Computed values

formula & symmetry & case & method & remark & average outward breathing displacement of the defect's nearest neighbours [Å] & largest displacement magnitude among host-lattice atoms [Å] \\
\hline
Zn4Au3Ba2Ge & #115 & neutral Au(Zn) (site 1 of 3), 30-atom supercell & r²SCAN & - & 0.148 & 0.149 \\
La5B2N4O2 & #2 & neutral V(O), 26-atom supercell & r²SCAN & - & 0.052 & 0.084 \\
B3N2P & #21 & neutral P(B) (next to 3 N and 1 P), 24-atom supercell & r²SCAN & - & 0.097 & 0.556 \\
Sc5CSe4 & #87 & neutral V(Sc) (6-fold site), 30-atom supercell & r²SCAN & - & 0.074 & 0.280 \\
ordered CdS0.4Se0.6 & #8 & neutral V(Se) (site 1 of 3), 30-atom supercell & HSE06 & - & -0.331 & 0.656 \\
Fe3Sc & #166 & neutral V(Fe) (site 3 of 3), 36-atom supercell & PBEsol & - & -0.011 & 0.070 \\
FeCo4Ga3 & P4/mmm & neutral Co-on-Ga antisite (8-fold site), 32-atom cell & r²SCAN & - & -0.015 & 0.025 \\
ordered PbSe0.75Te0.25 & #12 & neutral V(Se) (site 2 of 3), 32-atom supercell & HSE06 & - & -0.061 & 0.403 \\
BiMnS2Br & #12 & neutral Bi(S) (3-fold site), 30-atom supercell & r²SCAN & not the ground state & 0.192 & 0.276 \\
Cu4AuCa & #216 & neutral V(Au), 24-atom supercell & r²SCAN & - & 0.012 & 0.111 \\
TiTa3V8 & P3m1 & neutral Ta vacancy (next to 4 Ta and 12 V), 36-atom cell & r²SCAN & - & 0.049 & 0.083 \\
BaCoS2O8 & C2/m & neutral O vacancy (site 3 of 3), 36-atom cell & r²SCAN & - & -0.186 & 0.204 \\
Fe3Ir13 & Amm2 & neutral Ir vacancy (site 2 of 7), 32-atom cell & r²SCAN & - & -0.020 & 0.049 \\
ZnNi6Mn & #123 & neutral Ni(Mn), 32-atom supercell & r²SCAN & - & -0.035 & 0.040 \\
In5Al & Cmmm & neutral In vacancy (site 3 of 3), 36-atom cell & r²SCAN & doubtful: the cells may differ in a second way, such as a distortion that only some of them made, so their differences needn't come from the stated change & -0.090 & 1.132 \\
Hf2BiNaO6 & #146 & neutral Na(Hf) (site 2 of 2), 40-atom supercell & HSE06 & - & 0.207 & 0.668 \\
Cs2AuCuSe2 & C2/m & neutral Au-on-Cs antisite, 36-atom cell & PBEsol & - & -0.015 & 0.697 \\
Ni2Rh5 & #139 & neutral V(Rh) (site 3 of 3), 35-atom supercell & PBEsol & - & -0.034 & 0.045 \\
Ga2AlN2As & Pm & neutral Al-on-Ga antisite (site 3 of 4), 24-atom cell & r²SCAN & - & -0.043 & 0.043 \\
VMo3S5Se3 & #156 & neutral v(Mo) (site 3 of 3), 36-atom supercell & r2SCAN+D3(BJ) & - & 0.005 & 0.168 \\
La8AsP3Te4 & #166 & neutral As(Te) (site 2 of 2), 32-atom supercell & r²SCAN & - & -0.148 & 0.150 \\
Ga2ZnCuLa & #119 & neutral V(Ga), 25-atom supercell & r²SCAN & - & -0.194 & 0.414 \\
GaNaK2I4 & #10 & neutral Na(K) (site 1 of 2), 32-atom supercell & HSE06 & - & -0.149 & 0.171 \\
Al2InSc5 & #140 & neutral V(Sc) (12-fold site), 32-atom supercell & r²SCAN & - & -0.093 & 0.581 \\